Calculated properties

Formula, System, Theory, Remark, Result
a 4-layer stack of GaSe in AbbA BccB CbbC AccA stacking, "sites lettered from the bottom, anions in capitals", LDA, not checked against measurements, lattice constant (fixed at the monolayer value) 3.706 Å; dipole potential step (upper vacuum relative to lower vacuum) 0.0 mV; out-of-plane 2D polarization (positive upward) 0.000 pC/m
amorphous In-Ga-Zn-O (In:Ga:Zn = 3:2:1), "In atom (with a share of the trapped electrons; neighbours O at 2.13, 2.19 and 2.25 Å; nearest metal In at 2.90 Å; 4.35 Å from the defect) at interstitial H (charge -1; as a hydroxyl; nearest metals In at 2.6 Å, Zn at 2.6 Å, In at 2.7 Å, Ga at 2.8 Å and Ga at 3.0 Å)", r²SCAN, "not checked against measurements; a learned potential made the glass; it may ionize in a larger cell; metals trap two of the electrons, and in HSE06 such forms are almost never as stable as charge +1; without the cell's charged background, about 0.2 eV higher per unit of positive charge; with the core hole its sign may differ", "initial-state In 1s core-level binding energy shift relative to the In average in the defect-free film 0.15 eV; initial-state contribution to the In 1s binding energy shift, referenced to the same atom with no defect present -0.15 eV"